Task: estimate the DFT-HSE06 result for wurtzite GaN with Cr on 4.17% of the cation sites (stress-free, one quasi-random Ga46Cr2N48 cell, single domain) (remark: not checked against measurements).
Answer: piezoelectric tensor component e33 0.85 C/m², piezoelectric tensor component e31 -0.41 C/m², piezoelectric tensor component e15 -0.19 C/m² and e31,f -0.63 C/m²

Q: What does DFT-PBEsol give for wurtzite GaN with Sr on 8.33% of the cation sites and Zr on 8.33% of the cation sites (stress-free, one quasi-random Ga40Sr4Zr4N48 cell, single domain) (remark: not checked against measurements)?
A: The piezoelectric tensor component e33 is 0.92 C/m², the piezoelectric tensor component e31 is -0.43 C/m², the piezoelectric tensor component e15 is -0.32 C/m² and the e31,f is -0.76 C/m².

Task: estimate the DFT-r2SCAN result for wurtzite Zn0.67Mg0.33O with Se on 4.17% of the anion sites (stress-free, one quasi-random Zn32Mg16O46Se2 cell, single domain) (remark: not checked against measurements).
Answer: piezoelectric tensor component e33 1.42 C/m², piezoelectric tensor component e31 -0.60 C/m², piezoelectric tensor component e15 -0.44 C/m² and e31,f -1.36 C/m²

Q: What does r2SCAN+rVV10 give for polar Pca2₁ HfO₂ with cation-site La and anion-site H fractions of 6.25% and 3.12% respectively (stress-free, one quasi-random Hf30La2O62H2 cell, single domain, axis 1 the long one and 3 along the polarization as counted from fluorite) (remark: not checked against measurements)?
A: The piezoelectric tensor component e33 is -1.46 C/m², the piezoelectric tensor component e31 is -1.62 C/m², the piezoelectric tensor component e32 is -1.44 C/m², the piezoelectric tensor component e15 is -0.26 C/m² and the piezoelectric tensor component e24 is 0.55 C/m².

Task: estimate the DFT-r2SCAN result for magnesium- and silicon-codoped wurtzite Al₀.₆₇Sc₀.₃₃N, with 2.08% and 2.08% of cation sites occupied, respectively (stress-free, one quasi-random Al30Sc16SiMgN48 cell, single domain) (remark: not checked against measurements).
Answer: piezoelectric tensor component e33 2.40 C/m², piezoelectric tensor component e31 -0.69 C/m², piezoelectric tensor component e15 -0.23 C/m² and e31,f -2.16 C/m²

Q: What does r2SCAN+rVV10 give for calcium- and titanium-codoped wurtzite Al₀.₆₇Sc₀.₃₃N, with 8.33% and 8.33% of cation sites occupied, respectively (stress-free, one quasi-random Al24Sc16Ti4Ca4N48 cell, single domain) (remark: not checked against measurements; functionals disagree widely)?
A: The piezoelectric tensor component e33 is 2.92 C/m².

Task: estimate the r2SCAN+rVV10 result for Cr-doped wurtzite GaN with Cr on 8.33% of cation sites (stress-free, one quasi-random Ga44Cr4N48 cell, single domain) (remark: not checked against measurements; the gap is narrow, which makes responses unsure).
Answer: piezoelectric tensor component e33 0.85 C/m², piezoelectric tensor component e31 -0.41 C/m², piezoelectric tensor component e15 -0.24 C/m² and e31,f -0.65 C/m²

Q: What does r2SCAN+rVV10 give for cation-codoped polar orthorhombic HfO₂ containing La (6.25% of cation sites) and W (3.12% of cation sites) (stress-free, one quasi-random Hf29La2WO64 cell, single domain, axis 1 the long one and 3 along the polarization as counted from fluorite) (remark: not checked against measurements)?
A: The piezoelectric tensor component e33 is -1.61 C/m², the piezoelectric tensor component e31 is -2.00 C/m², the piezoelectric tensor component e32 is -1.53 C/m², the piezoelectric tensor component e15 is -0.27 C/m² and the piezoelectric tensor component e24 is 0.63 C/m².

Q: What does r2SCAN+rVV10 give for cation-codoped polar orthorhombic ZrO₂ containing Sc (12.5% of cation sites) and Mo (6.25% of cation sites) (stress-free, one quasi-random Zr26Sc4Mo2O64 cell, single domain, axis 1 the long one and 3 along the polarization as counted from fluorite) (remark: not checked against measurements)?
A: The piezoelectric tensor component e33 is -2.00 C/m², the piezoelectric tensor component e31 is -2.50 C/m², the piezoelectric tensor component e32 is -2.24 C/m², the piezoelectric tensor component e15 is -0.42 C/m² and the piezoelectric tensor component e24 is 0.67 C/m².

Task: estimate the r2SCAN+rVV10 result for cation-codoped polar orthorhombic ZrO₂ containing Y (6.25% of cation sites) and W (3.12% of cation sites) (stress-free, one quasi-random Zr29Y2WO64 cell, single domain, axis 1 the long one and 3 along the polarization as counted from fluorite) (remark: not checked against measurements).
Answer: piezoelectric tensor component e33 -1.75 C/m², piezoelectric tensor component e31 -1.90 C/m², piezoelectric tensor component e32 -1.95 C/m², piezoelectric tensor component e15 -0.26 C/m² and piezoelectric tensor component e24 0.73 C/m²

Q: What does DFT (LDA) give for polar Pca2₁ Hf₀.₅Zr₀.₅O₂ with cation-site Al and anion-site H fractions of 3.12% and 1.56% respectively (stress-free, one quasi-random Zr16Hf15AlO63H cell, single domain, axis 1 the long one and 3 along the polarization as counted from fluorite) (remark: not checked against measurements)?
A: The piezoelectric tensor component e33 is -1.75 C/m², the piezoelectric tensor component e31 is -1.27 C/m², the piezoelectric tensor component e32 is -1.54 C/m², the piezoelectric tensor component e15 is -0.18 C/m² and the piezoelectric tensor component e24 is 0.75 C/m².

Task: estimate the DFT-r2SCAN result for N/F anion-codoped Pca21 Hf₀.₅Zr₀.₅O₂, N on 3.12% and F on 3.12% of the anion sublattice (stress-free, one quasi-random Hf16Zr16O60N2F2 cell, single domain, axis 1 the long one and 3 along the polarization as counted from fluorite) (remark: not checked against measurements).
Answer: piezoelectric tensor component e33 -1.08 C/m², piezoelectric tensor component e31 -1.76 C/m², piezoelectric tensor component e32 -1.52 C/m², piezoelectric tensor component e15 -0.30 C/m² and piezoelectric tensor component e24 0.61 C/m²

Task: estimate the DFT (LDA) result for polar orthorhombic (Pca21) HfO2 with Sc on 3.12% of the cation sites and V on 3.12% of the cation sites (stress-free, one quasi-random Hf30ScVO64 cell, single domain, axis 1 the long one and 3 along the polarization as counted from fluorite) (remark: not checked against measurements).
Answer: piezoelectric tensor component e33 -2.22 C/m², piezoelectric tensor component e31 -2.83 C/m², piezoelectric tensor component e32 -2.30 C/m², piezoelectric tensor component e15 -0.47 C/m² and piezoelectric tensor component e24 0.46 C/m²

Q: What does DFT-r2SCAN give for polar orthorhombic (Pca21) ZrO2 with Al on 3.12% of the cation sites and Cl on 1.56% of the anion sites (stress-free, one quasi-random Zr31AlO63Cl cell, single domain, axis 1 the long one and 3 along the polarization as counted from fluorite) (remark: not checked against measurements)?
A: The piezoelectric tensor component e33 is -1.68 C/m², the piezoelectric tensor component e31 is -2.36 C/m², the piezoelectric tensor component e32 is -2.08 C/m², the piezoelectric tensor component e15 is -0.40 C/m² and the piezoelectric tensor component e24 is 0.66 C/m².

Task: estimate the r2SCAN+rVV10 result for polar Pca2₁ Hf₀.₅Zr₀.₅O₂ with cation-site Al and anion-site H fractions of 6.25% and 3.12% respectively (stress-free, one quasi-random Hf15Zr15Al2O62H2 cell, single domain, axis 1 the long one and 3 along the polarization as counted from fluorite) (remark: not checked against measurements).
Answer: piezoelectric tensor component e33 -1.54 C/m², piezoelectric tensor component e31 -1.61 C/m², piezoelectric tensor component e32 -1.53 C/m², piezoelectric tensor component e15 -0.27 C/m² and piezoelectric tensor component e24 0.75 C/m²

Q: What does DFT-PBEsol give for cation-codoped polar orthorhombic Hf₀.₅Zr₀.₅O₂ containing Ba (3.12% of cation sites) and W (3.12% of cation sites) (stress-free, one quasi-random Hf15Zr15BaWO64 cell, single domain, axis 1 the long one and 3 along the polarization as counted from fluorite) (remark: not checked against measurements)?
A: The piezoelectric tensor component e33 is -1.70 C/m², the piezoelectric tensor component e31 is -2.35 C/m², the piezoelectric tensor component e32 is -1.67 C/m², the piezoelectric tensor component e15 is -0.31 C/m² and the piezoelectric tensor component e24 is 0.77 C/m².